Computed values

When BaPb₃S₄ in Cmmm (uniaxial strain ε = +0.8% along [010]) is calculated with r²SCAN, the strain-induced change in total energy is 0.666 meV/atom and the axial stress under uniaxial loading (tensile positive) is 0.929 GPa.
We ran EAM (force field) on NiPt₅Fe₂ in I4/mmm ((001) biaxial strain, ε = -3.6%) and found that its strain-induced change in total energy is 24.44 meV/atom and its mean in-plane normal stress in the tension-positive convention is -8.400 GPa.
We ran GGA-PBEsol on MgCdSTe in P3m1 (uniaxial strain ε = +1% along [0001]) and found that its strain-induced change in total energy is 0.474 meV/atom and its axial stress under uniaxial loading (tensile positive) is 0.560 GPa.
When LuCuO₂ in R3̄m ((101̄0) biaxial strain, ε = +1%) is calculated with BLYP, the strain-induced change in total energy is 2.158 meV/atom and the mean in-plane normal stress in the tension-positive convention is 2.357 GPa.